Crystal	Symmetry	Case	Functional	Remark	Electron work function [eV]	experimental value
Cu3Au-type Ni3Pt	-	(111) slab, 8.3 Å film	LDA	-	5.53	-
cobalt nickel boride (CoNiB2)	Amm2, #38	(010) slab, 8.8 Å film	LDA	-	5.12	-
Au (gold)	-	slab model of the (110) surface, about 9 Å thick, with Ag for the outermost Au	LDA	-	4.71	-
D022 niobium trialuminide	-	(100) slab, 5.7 Å film	GGA-PBEsol	-	4.44	-
B20 cobalt monosilicide	P213, #198	(001) slab, 6.6 Å film	PBE+D2	-	4.52	CoSi (P213): work function = 4.87 eV (polycrystal)
ordered PdGe0.5Si0.5	Pmn21, #31	(100) slab, 3.5 Å film	GGA-PBEsol	-	4.74	-
SnPb2Si3Ge6	P31m	(10-10) surface, 18.7 Å film	LDA	-	4.23	-
Ni	Fm-3m	(001) surface, 5.3 Å film	vdW-DF-cx	-	5.05	work function = 5.22 eV ((001) face)
Pb-Bi compound PbBi	P4/mmm, #123	(110) slab, 15.0 Å film	PW91	-	3.98	-
Hf-W compound HfW	Pm-3m, #221	(110) slab, 11.6 Å film	r²SCAN	-	4.41	-
WMoSi4	-	(100) film, about 9 Å thick ({110} on the underlying tetragonal axes), with Ta for the outermost Mo	vdW-DF-cx	-	4.28	-
lithium iron germanide (LiFe6Ge4)	R-3m, #166	(0001) slab, 19.2 Å film	GGA-PBEsol	-	4.88	-
AlNb2C MAX phase	P63/mmc, #194	(10-10) slab, 5.4 Å film	GGA-PBE	-	4.28	-
HgSb4	P21/c	(001) surface, 9.5 Å film	HSE03	-	4.65	-
nickel gallium arsenide (Ni2GaAs)	Pmn21, #31	(100) slab, 5.2 Å film	LDA	-	4.85	-
Au-In compound AuIn2	-	slab model of the (110) surface, about 9 Å thick, with Pt for the outermost Au	WC	-	4.35	-
Mn-Fe-Pd-Ni compound MnFePdNi	Ama2, #40	(100) slab, 6.5 Å film	GGA-PBE	-	4.52	-
WNb2CN2	Amm2, #38	(010) slab, 7.3 Å film	GGA-PBE	-	4.19	-
rutile VO2	P42/mnm	(100) surface, 9.2 Å film	GGA-PBE	-	5.79	VO2 (P21/c): work function = 4.81 eV
Pd-Au-Sn compound PdAuSn8	-	slab model of the (010) surface, about 12 Å thick (on the ordered crystal's own axes), with In for the outermost Sn	GGA-PBEsol	-	4.06	-
Au-In compound AuIn4	C2/m, #12	(100) slab, 6.1 Å film	r2SCAN+rVV10	-	4.04	-
Ni3Sn2Sb2	C2/m	(110) surface, 11.3 Å film	LDA	-	4.59	-
CrN (chromium nitride)	P-6m2, #187	(11-20) slab, 9.4 Å film	GGA-PBE	-	4.55	-
titanium iridium oxide (TiIrO4)	Cmmm, #65	(100) slab, 9.6 Å film	GGA-PBEsol	-	5.93	-
rutile iridium oxide	-	(100) slab, 4.5 Å film	GGA-PBEsol	-	5.96	-
copper thallium selenide (Cu2TlSe2)	I4/mmm, #139	(101) slab, 11.0 Å film	r²SCAN	-	5.35	-
cobalt zirconium silicide (Co2ZrSi2)	I4/mmm, #139	(100) slab, 7.4 Å film	LDA	-	4.77	-
GaSb (gallium antimonide)	-	slab model of the (100) surface, about 11 Å thick, with Bi for the outermost Sb	r²SCAN	-	3.97	-
magnesium platinum silicide (Mg2PtSi)	P63/mmc, #194	(10-10) slab, 3.7 Å film	GGA-PBE	-	3.01	-
TiAl (titanium aluminide)	P-6m2, #187	(11-20) slab, 7.1 Å film	GGA-PBE	-	3.45	-
GaIn2SeS3	P3m1, #156	nanosheet, 2 layers	r2SCAN+rVV10	doubtful	4.28	-
Li2AuGa	F-43m	(110) surface, 8.7 Å film	r²SCAN	-	3.92	-